Simulation summary

* Al$_5$Ga$_3$P$_4$As$_4$ [R3m], neutral P-site vacancy ($\mathrm{V_{P}}$) (site 3 of 4), 48-site supercell, all Δμ = 0 relative to the elemental phases: DFT-r2SCAN formation energy 4.00 eV
* ordered PbSe$_{0.25}$Te$_{0.75}$ [Pm], neutral Se on the Te site ($\mathrm{Se_{Te}}$) (site 2 of 3), 32-site supercell, all Δμ = 0 relative to the elemental phases: revTPSS (remark: doubtful: it includes the strain energy of another functional's geometry) formation energy -0.23 eV
* antimony monophosphide [P$\bar{1}$], neutral P on the Sb site ($\mathrm{P_{Sb}}$), phosphorus-rich, 36 atoms/cell: PET-OMat-S (machine-learned potential) (remark: doubtful: it includes the strain energy of another functional's geometry) formation energy 0.45 eV
* ordered In$_{0.875}$Ga$_{0.125}$Se, neutral Se-site vacancy ($\mathrm{V_{Se}}$) (site 1 of 4) in a sheet, 32-site supercell, all Δμ = 0 relative to the elemental phases: DFT-PBEsol formation energy 2.53 eV